Ti8FeNi3 in P4/mmm by r²SCAN → bare intraband plasma frequency ħω_p 3.81 eV, minimum unscreened ħω_p over polarizations 2.52 eV, ħω of the lowest plasmon 16.23 eV, solar-weighted absorptance of an optically thick sample 40 %, T$_{lum}$ (film thickness 10 nm) 18 %, hyperbolic bandwidth 0.00 eV
HfSnS2 in R-3m by r²SCAN → bare intraband plasma frequency ħω_p 5.29 eV, minimum unscreened ħω_p over polarizations 3.61 eV, ħω of the lowest plasmon 2.58 eV, transparency window width above the plasmon energy 0.00 eV, quasi-static Q$_{LSPR}$ (−ε$_1$/ε$_2$) at 633 nm 0.37, solar-weighted absorptance of an optically thick sample 46 %
VCo$_2$Ir in P4/mmm by r²SCAN → bare intraband plasma frequency ħω_p 4.54 eV, minimum unscreened ħω_p over polarizations 4.47 eV, solar-weighted absorptance of an optically thick sample 33 %, T$_{lum}$ (film thickness 10 nm) 8 %, hyperbolic bandwidth 0.00 eV, average imaginary part of the interband relative permittivity (800–2500 nm) 54
Y3P2S in P-3m1 by r²SCAN → bare intraband plasma frequency ħω_p 4.14 eV, minimum unscreened ħω_p over polarizations 3.48 eV, ħω of the lowest plasmon 1.49 eV, transparency window width above the plasmon energy 0.43 eV, solar-weighted absorptance of an optically thick sample 57 %, T$_{lum}$ (film thickness 10 nm) 65 %
Sr$_3$Ag$_4$Sn$_4$ in Immm by r²SCAN → bare intraband plasma frequency ħω_p 3.99 eV, minimum unscreened ħω_p over polarizations 3.52 eV, ħω of the lowest plasmon 11.03 eV, quasi-static Q$_{LSPR}$ (−ε$_1$/ε$_2$) at 633 nm 0.04, solar-weighted absorptance of an optically thick sample 47 %, T$_{lum}$ (film thickness 10 nm) 40 %
Rh2CuZn3 in P4/mmm by r²SCAN → bare intraband plasma frequency ħω_p 5.62 eV, minimum unscreened ħω_p over polarizations 4.97 eV, ħω of the lowest plasmon 12.99 eV, quasi-static Q$_{LSPR}$ (−ε$_1$/ε$_2$) at 633 nm 0.23, solar-weighted absorptance of an optically thick sample 38 %, T$_{lum}$ (film thickness 10 nm) 24 %
CrRh$_4$ in I4/mmm by r²SCAN → bare intraband plasma frequency ħω_p 5.36 eV, minimum unscreened ħω_p over polarizations 3.28 eV, ħω of the lowest plasmon 9.23 eV, quasi-static Q$_{LSPR}$ (−ε$_1$/ε$_2$) at 633 nm 0.84, solar-weighted absorptance of an optically thick sample 22 %, T$_{lum}$ (film thickness 10 nm) 11 %
Nb$_2$AuB$_2$ in Cmmm by r²SCAN → bare intraband plasma frequency ħω_p 4.34 eV, minimum unscreened ħω_p over polarizations 3.03 eV, ħω of the lowest plasmon 18.71 eV, solar-weighted absorptance of an optically thick sample 46 %, T$_{lum}$ (film thickness 10 nm) 25 %, hyperbolic bandwidth 0.00 eV
Nb$_4$Ni$_2$In$_5$ in P2/m by r²SCAN → bare intraband plasma frequency ħω_p 2.53 eV, minimum unscreened ħω_p over polarizations 2.31 eV, ħω of the lowest plasmon 14.61 eV, solar-weighted absorptance of an optically thick sample 44 %, T$_{lum}$ (film thickness 10 nm) 20 %, hyperbolic bandwidth 0.00 eV
Mg$_3$Ni$_4$Ga in I4/mmm by r²SCAN → bare intraband plasma frequency ħω_p 5.88 eV, minimum unscreened ħω_p over polarizations 5.81 eV, ħω of the lowest plasmon 15.02 eV, quasi-static Q$_{LSPR}$ (−ε$_1$/ε$_2$) at 633 nm 0.53, solar-weighted absorptance of an optically thick sample 37 %, T$_{lum}$ (film thickness 10 nm) 39 %
Pd$_4$Au in Immm by r²SCAN → bare intraband plasma frequency ħω_p 5.56 eV, minimum unscreened ħω_p over polarizations 5.27 eV, quasi-static Q$_{LSPR}$ (−ε$_1$/ε$_2$) at 633 nm 0.79, solar-weighted absorptance of an optically thick sample 27 %, T$_{lum}$ (film thickness 10 nm) 25 %, hyperbolic bandwidth 0.00 eV
Mg$_4$SnSb in P4/mmm by r²SCAN → bare intraband plasma frequency ħω_p 4.84 eV, minimum unscreened ħω_p over polarizations 4.71 eV, ħω of the lowest plasmon 1.46 eV, transparency window width above the plasmon energy 0.00 eV, solar-weighted absorptance of an optically thick sample 50 %, T$_{lum}$ (film thickness 10 nm) 37 %
Sc3NiZn8 in R3m by r²SCAN → bare intraband plasma frequency ħω_p 3.24 eV, minimum unscreened ħω_p over polarizations 3.02 eV, ħω of the lowest plasmon 13.38 eV, quasi-static Q$_{LSPR}$ (−ε$_1$/ε$_2$) at 633 nm 0.41, solar-weighted absorptance of an optically thick sample 38 %, T$_{lum}$ (film thickness 10 nm) 26 %
NaSi6 in Cmcm by r²SCAN → bare intraband plasma frequency ħω_p 3.99 eV, minimum unscreened ħω_p over polarizations 2.07 eV, ħω of the lowest plasmon 1.82 eV, transparency window width above the plasmon energy 0.00 eV, solar-weighted absorptance of an optically thick sample 56 %, T$_{lum}$ (film thickness 10 nm) 50 %
YPd$_3$B in P4mm by r²SCAN → bare intraband plasma frequency ħω_p 4.21 eV, ħω of the lowest plasmon 7.87 eV, quasi-static Q$_{LSPR}$ (−ε$_1$/ε$_2$) at 633 nm 0.07, solar-weighted absorptance of an optically thick sample 41 %, T$_{lum}$ (film thickness 10 nm) 22 %, hyperbolic bandwidth 0.00 eV
YPdCu in P-6m2 by r²SCAN → bare intraband plasma frequency ħω_p 5.03 eV, minimum unscreened ħω_p over polarizations 4.11 eV, ħω of the lowest plasmon 10.12 eV, solar-weighted absorptance of an optically thick sample 40 %, T$_{lum}$ (film thickness 10 nm) 28 %, hyperbolic bandwidth 0.00 eV